DFT results

According to HSE06, V on Zr's site in cubic BaZrO3 [Pm-3m] has a transition level above valence band (+1/0) of 1.85 eV, a transition level below conduction band (+1/0) of 2.84 eV, a transition level above valence band (0/-1) of 2.57 eV, a transition level below conduction band (0/-1) of 2.12 eV, a transition level above valence band (-1/-2) of 3.88 eV and a transition level below conduction band (-1/-2) of 0.81 eV.
At the HSE06 level, C on Si's site next to interstitial C in diamond cubic Si [Fd-3m] shows a transition level above valence band (0/-1) of 1.11 eV and a transition level below conduction band (0/-1) of 0.03 eV.
According to r2SCAN with HSE06 band edges, the S vacancy (VS) in Cu2MgSiS4 [I-42m, No. 121] has a transition level above valence band (+2/0) of 0.58 eV, a transition level below conduction band (+2/0) of 2.39 eV, a transition level above valence band (0/-1) of 2.38 eV, a transition level below conduction band (0/-1) of 0.59 eV, a transition level above valence band (-1/-2) of 2.55 eV and a transition level below conduction band (-1/-2) of 0.42 eV.
At the HSE06 level, a Be–Al defect pair (BeB–AlB) in h-BN [P6_3/mmc, No. 194] shows a transition level above valence band (+1/0) of 0.08 eV, a transition level below conduction band (+1/0) of 5.47 eV, a transition level above valence band (0/-1) of 1.23 eV and a transition level below conduction band (0/-1) of 4.32 eV.
At the HSE06 level, a vacancy–Ca defect pair (VO–CaY) in C-type Y2O3 (remark: at or just beyond a band edge in HSE06) shows a transition level above valence band (-1/-2) of 5.70 eV and a transition level below conduction band (-1/-2) of -0.05 eV.
According to r2SCAN with HSE06 band edges, Be on Ge's site in Be2Ge2AsP3 [C2] (remark: further charges may be stable) has a transition level above valence band (0/-1) of 0.04 eV, a transition level below conduction band (0/-1) of 1.45 eV, a transition level above valence band (-1/-2) of 0.14 eV and a transition level below conduction band (-1/-2) of 1.34 eV.
At the HSE06 level, a W substitutional on Ta (WTa) in ferroelectric SrBi2Ta2O9 (remark: further charges may be stable) shows a transition level above valence band (+1/0) of 3.11 eV, a transition level below conduction band (+1/0) of 0.66 eV, a transition level above valence band (0/-1) of 3.72 eV and a transition level below conduction band (0/-1) of 0.05 eV.
At the HSE06 level, a N substitutional on Se (NSe) in B1 PbSe shows a transition level above valence band (0/-1) of 0.00 eV and a transition level below conduction band (0/-1) of 0.72 eV.
At the HSE06 level, the Al vacancy (VAl) in CuAlTeS [Cc, No. 9] (remark: further charges may be stable) shows a transition level above valence band (-1/-2) of 0.75 eV, a transition level below conduction band (-1/-2) of 1.73 eV, a transition level above valence band (-2/-3) of 1.52 eV and a transition level below conduction band (-2/-3) of 0.96 eV.
According to HSE06, the Mg vacancy (VMg) in wolframite-type MgMoO4 [P2/c, No. 13] (remark: further charges may be stable) has a transition level above valence band (+3/+2) of 0.84 eV, a transition level below conduction band (+3/+2) of 3.11 eV, a transition level above valence band (+2/-2) of 1.47 eV and a transition level below conduction band (+2/-2) of 2.47 eV.
According to r2SCAN with HSE06 band edges, a C substitutional on P (CP) in β-RuP4 [P-1, No. 2] (site multiplicity 2, Wyckoff letter i, coordinates 0.27, 0.43, 0.45) (remark: further charges may be stable) has a transition level above valence band (+1/-1) of 0.84 eV and a transition level below conduction band (+1/-1) of 1.08 eV.
According to r2SCAN with HSE06 band edges, a N substitutional on Te (NTe) in Cu2HfTe3 [C2/m, No. 12] (site multiplicity 4, Wyckoff letter i, coordinates 0.08, 0, 0.82) has a transition level above valence band (0/-1) of 0.02 eV and a transition level below conduction band (0/-1) of 0.53 eV.